Computed values

## BiSF in #62, two-dimensional (2D) nanosheet, 1-layer
vdW-DF2 results
ionization energy: 6.3 eV

## Y2PtGa2 in C2/m, (010) surface, 8.5 Å film
r2SCAN+D3(BJ) results
remark: doubtful: the cells may differ in a second way, such as a distortion that only some of them made, so their differences needn't come from the stated change
γ$_{surf}$: 1.7 J/m2

## ScInMn$_2$O$_6$ in #146
r2SCAN results
largest single-site spin moment (m$_{max}$): 4.046 Bohr magnetons

## CuInGa$_4$O$_8$ in #216
r2SCAN results
average DOS within approximately ±0.4 eV of the Fermi level: 0.474 states/eV per atom
spin polarisation near the Fermi level: -13.72 %
largest single-site spin moment (m$_{max}$): 0.074 Bohr magnetons

## Ti$_3$SiO in #63
PBEsol+DMFT results
max. long-lived d moment (PM state): 0.110 Bohr magnetons
maximum instantaneous local moment of a d shell: 1.614 Bohr magnetons

## BaMg$_2$AgZn(100) surface in #107, 6.8 Å thin film
r2SCAN results
average nearest-neighbor distance: 2.899 angstrom
separation of the film's two opposite outermost atomic planes: 4.450 angstrom
smallest interatomic separation: 2.671 angstrom

## MoAlGe in #42
r2SCAN results
average DOS within approximately ±0.4 eV of the Fermi level: 0.569 states/eV per atom

## SrMg$_2$Au(110) surface in #63, 12.3 Å thin film
r2SCAN results
γ$_{surf}$: 0.8 J/m2

## AgTlS$_2$ in #12
PBEsol results
lattice constant a: 6.680 angstrom
length of lattice vector b: 3.845 angstrom
lattice parameter c: 6.593 angstrom
mass density: 7.855 g cm⁻³
average nearest-neighbor distance: 2.661 angstrom
mean nearest-neighbour (NN) distance of silver for a coordination number of 6: 2.640 angstrom

## LaPtGeN in P4/nmm
PBEsol results
V/N: 17 Å³ per atom

## Y$_2$Zn$_6$Ge$_3$ in #157, neutral Ge self-interstitial, calculated in a cell of 33 atoms
r2SCAN results
maximum host-atom displacement: 0.617 angstrom

## MgSnSi$_2$O$_6$ in #146, two-dimensional (2D) nanosheet, 1-layer
LDA results
calculated bandgap: 4.2 eV

## dipotassium tritelluride in #62, Rb-for-K substitution, 1/24 substitution
PBEsol results
remark: doubtful: it relaxed to a cell whose proportions differ from the given one's by over 8%
ΔE$_{sub}$: 0.0 eV

## ScBiSe$_3$(010) surface in #11, 7.9 Å thin film
HSEsol results
ionization energy: 6.1 eV

## Ba2AuCu in Amm2, (010) surface, 6.8 Å film
r2SCAN results
electron work function: 2.9 eV

## Cr$_2$Hf$_2$C$_3$ in #160, neutral C vacancy (next to 3 Cr), supercell size: 28 atoms, reference: pure elements
PBEsol results
ΔE$_f$: 1.3 eV